Computed values

Formula & Symmetry & Theory & Energy relative to the ordered Amm2 structure [meV atom⁻¹] \\
\hline
Zr$_2$SrBaO$_6$ & P4/mmm & PET-OMat-S (machine-learned potential) & 2.073 \\